Calculated properties

alpha-PdCl₂(110), reaction PdBr2* → Pd vacancy + PdBr2(g) at a top Pd atom (originally bonded to 4 Cl), 1.55 nm² surface cell; r2SCAN+rVV10 (remark: not checked against measurements; another spin state is close in energy); E_des(etch product) 5.24 eV